Calculated properties

- Co₂Ni₂Cu in P3̄m1, #164: r2SCAN meta-GGA formation energy 0.01 eV per atom
- MgHg₂Te₃ in Imm2, #44, temperature: 600, bands: hse06, carriers: electrons, doping: 19: AMSET without the carriers' screening of phonons (r²SCAN's bands fitted to HSE06's, with spin-orbit coupling) S (AMSET, ne = 10¹⁹ cm⁻³, T = 600 K) -107 uV/K, AMSET power factor at 600 K and optimal electron doping 3.4 μW/(cm K²), peak n-type thermoelectric power factor S²σ at 600 K along the most favorable axis, from AMSET 3.8 μW/(cm K²), ratio of the maximum n-type power factor along the best axis to the worst-axis power factor at the same carrier concentration (AMSET, 600 K) 1.2, zT_max (n-type, 600 K, assumed κ_lat) 0.18
- Al4SnSb2Te in I-42m: r²SCAN+rVV10 r2SCAN-BTE κl ∥ a at 300 K 28.18 W/(m K), lattice thermal conductivity along the b axis at 300 K (BTE, r2SCAN) 28.18 W/(m K), r2SCAN BTE lattice thermal conductivity along c at 300 K 24.46 W/(m K), phonon mean free path at 50% cumulative lattice thermal conductivity at 300 K (BTE, r2SCAN) 263.7 nm, average lattice thermal conductivity κL at 300 K without isotope scattering (Boltzmann transport equation, r2SCAN) 28.47 W/(m K), four-phonon contribution to the total scattering rate of heat-carrying phonons at 300 K (BTE, r2SCAN) 14.7 %
- HfZr₂O in C2/c, #15: r²SCAN+rVV10, with independent particles film extinction coefficient at 193 nm 1.99, film n at 193 nm 1.51, thickness needed to block 193 nm light to OD 3 55 nm
- BaCu₂As₂ in I4/mmm, #139: r2SCAN meta-GGA magnetic moment 0.00 μB per atom
- HfMnSi in Pnma, #62, (101) face: r2SCAN meta-GGA workfunction 3.76 eV
- Rb₂NaCrCl₆ in Fm3̄m, #225: HSE06 hybrid DFT theoretical bandgap energy 3.88 eV
- BaSr3O4 in Pm-3m: Boltzmann equation in r²SCAN fractional contribution of intermode tunnelling to κph at T = 300 K from the phonon Boltzmann equation in r2SCAN 8.00 %, anisotropy factor κ_lat(max)/κ_lat(min) at T = 300 K from the BTE with the r2SCAN meta-GGA 1.00, smallest principal value of the lattice thermal conductivity tensor at 300 K from the Boltzmann transport equation with r²SCAN 4.03 W/(m K), average phonon linewidth-to-frequency ratio at 300 K from the Boltzmann transport equation with r2SCAN 5.80 %, isotropic average of the lattice thermal conductivity tensor at 300 K (Boltzmann transport, r2SCAN meta-GGA) 4.03 W/(m K), average lattice thermal conductivity at 300 K for a grain size of 20 nm (r2SCAN) 2 W/(m K)
- Mg₂SnGeAs₄ in I4̄, #82: HSE06 hybrid DFT theoretical smallest valence-to-conduction band separation at the same k-point 1.39 eV
- Sr2Fe3O8 in P-1: Boltzmann equation in the hybrid HSE06 (remark: without scattering by spins) max/min LTC anisotropy at 300 K (DFT-HSE06 + BTE) 2.27, smallest principal value of the HSE06 BTE lattice thermal conductivity tensor at 300 K 2.06 W/(m K), HSE06 lattice thermal conductivity κ_lat at 300 K, averaged over x, y and z 3.2 W/(m K)
- CaMnSe₂ in P4̄m2, #115: r2SCAN meta-GGA rigidity modulus 7 GPa, modulus of elasticity 20 GPa
- Ti₃SiN in Cmcm, #63, (011) face: r2SCAN meta-GGA workfunction 3.73 eV
- Mg₂ZnO₃ in P3̄m1, #164: r²SCAN+rVV10 r2SCAN-BTE κl ∥ a at 300 K 15.66 W/(m K), lattice thermal conductivity along the b axis at 300 K (BTE, r2SCAN) 15.66 W/(m K), r2SCAN BTE lattice thermal conductivity along c at 300 K 9.98 W/(m K), phonon mean free path at 50% cumulative lattice thermal conductivity at 300 K (BTE, r2SCAN) 14.4 nm, average lattice thermal conductivity κL at 300 K without isotope scattering (Boltzmann transport equation, r2SCAN) 14.33 W/(m K), four-phonon contribution to the total scattering rate of heat-carrying phonons at 300 K (BTE, r2SCAN) 8.4 %
- SrCoRuO5 in C2/c: r²SCAN+U formation energy -1.66 eV per atom
- sarcopside-type nickel phosphate: r²SCAN+U formation energy -2.00 eV per atom
- Sr₂GdMoO₆ in P2₁/c, #14: r²SCAN+U K0 142 GPa